DFT results

r²SCAN+rVV10 run on C18H32N8O2 [P-1] finished: NN H–N separation = 1.05 Å, NN C–H separation = 1.09 Å, NN C–O separation = 1.22 Å, nearest-neighbour spacing d(N–N) = 1.33 Å, NN C–N separation = 1.34 Å
r²SCAN+rVV10 run on C17H12Cl2N2O2Pb [P-1] finished: NN Pb–O separation = 2.47 Å
r2SCAN run on Cs2TlYbF6 [Fm-3m] finished: NN Yb–F separation = 2.13 Å, NN Tl–F separation = 2.66 Å, NN Cs–F separation = 3.40 Å
r²SCAN+rVV10 run on I1 Lu1 O3 Ti1 [C2/m] finished: NN Ti–O separation = 1.83 Å, NN Lu–O separation = 2.11 Å, NN Lu–I separation = 3.15 Å
r²SCAN+rVV10 run on Cu1 S3 Sn2 Te1 [R-3m] finished: NN Cu–S separation = 2.25 Å, NN Sn–S separation = 2.60 Å, NN Sn–Te separation = 2.90 Å
r²SCAN+rVV10 run on Ba2 Bi2 Ca1 [P-3m1] finished: NN Ba–Bi separation = 3.42 Å, NN Ca–Bi separation = 3.63 Å
r2SCAN run on O9 Sr3 Tc2 Zn1 [P-3m1] finished: NN Tc–O separation = 1.90 Å, NN Zn–O separation = 2.05 Å, NN Sr–O separation = 2.75 Å
r2SCAN run on Co16 Hf6 Si7 [Fm-3m] finished: NN Co–Si separation = 2.31 Å, NN Hf–Co separation = 2.74 Å
r2SCAN run on B1 Hf1 Rh3 [Pm-3m] finished: NN Rh–B separation = 2.05 Å, NN Hf–Rh separation = 2.90 Å
r²SCAN+rVV10 run on C26H18Br2N2Ni [P-1] finished: NN H–C separation = 1.08 Å, NN N–C separation = 1.16 Å, nearest-neighbour spacing d(C–C) = 1.38 Å, NN Ni–C separation = 1.81 Å, NN Ni–Br separation = 2.31 Å
r2SCAN run on BaAl2Ge2 [I4/mmm] finished: NN Al–Ge separation = 2.67 Å, NN Ba–Ge separation = 3.50 Å
r2SCAN run on Ba1 Ca1 Zn3 [Cmcm] finished: nearest-neighbour spacing d(Zn–Zn) = 2.60 Å, NN Ca–Zn separation = 3.16 Å, NN Ba–Zn separation = 3.45 Å
r2SCAN run on Al1 Au14 Mn1 [P4/mmm] finished: NN Au–Al separation = 2.85 Å, nearest-neighbour spacing d(Au–Au) = 2.85 Å, NN Mn–Au separation = 2.86 Å
r2SCAN run on Ag1 Ba1 Ge1 Ir1 [P4/nmm] finished: NN Ir–Ge separation = 2.45 Å, nearest-neighbour spacing d(Ag–Ag) = 2.92 Å, NN Ba–Ge separation = 3.37 Å
r²SCAN+rVV10 run on Ca1 Ge1 Te2 [R-3m] finished: NN Ge–Te separation = 3.02 Å, NN Ca–Te separation = 3.16 Å
r²SCAN+rVV10 run on As1 Pt1 Te4 [C2/m] finished: NN Pt–Te separation = 2.72 Å, NN As–Te separation = 2.83 Å
r2SCAN run on RhAgZn4 [C2/m] finished: nearest-neighbour spacing d(Zn–Zn) = 2.57 Å, NN Rh–Zn separation = 2.59 Å, NN Ag–Zn separation = 2.71 Å
r²SCAN+rVV10 run on Pm2 Rb3 Sc1 Te6 [C2/m] finished: NN Sc–Te separation = 2.99 Å, NN Pm–Te separation = 3.15 Å, NN Rb–Te separation = 3.58 Å
r²SCAN+rVV10 run on As1 Bi1 Cs4 Cu2 [Amm2] finished: NN Cu–As separation = 2.30 Å, NN Cu–Bi separation = 2.60 Å, NN Cs–Cu separation = 3.60 Å
r2SCAN run on Ga2 S4 Sb1 [P4/nnc] finished: NN Ga–S separation = 2.29 Å, NN Sb–S separation = 2.78 Å
r²SCAN+rVV10 run on C13H13N5O6 [P-1] finished: NN H–N separation = 1.02 Å, NN C–H separation = 1.08 Å, NN C–O separation = 1.23 Å, NN O–N separation = 1.23 Å, NN C–N separation = 1.34 Å, nearest-neighbour spacing d(C–C) = 1.38 Å
r²SCAN+U+rVV10 run on iron tetrachloride [Cmmm] finished: NN Fe–Cl separation = 2.28 Å
r2SCAN run on Ag1 Cu5 P1 [P4/mmm] finished: NN Cu–P separation = 2.32 Å, nearest-neighbour spacing d(Cu–Cu) = 2.58 Å, NN Cu–Ag separation = 2.64 Å
r2SCAN run on Rb6IrF12 [R-3] finished: NN Ir–F separation = 1.89 Å, NN Rb–F separation = 2.64 Å